First-principles data

Crystal; Symmetry; Theory; Result
YRu2Ge3; Cmcm; r2SCAN meta-GGA; "4p orbital population per Ge atom (occupied states) 2.6; occupied Ge 4p band centre relative to E_F -3.27 eV"
intermetallic SrCuGaAl; R3m; r2SCAN meta-GGA; "3d orbital population per Cu atom (occupied states) 9.7; occupied Cu 3d band centre relative to E_F -3.53 eV; 4s orbital population per Ga atom (occupied states) 1.3; occupied Ga 4s band centre relative to E_F -6.24 eV; 4p orbital population per Ga atom (occupied states) 2.7; occupied Ga 4p band centre relative to E_F -2.58 eV"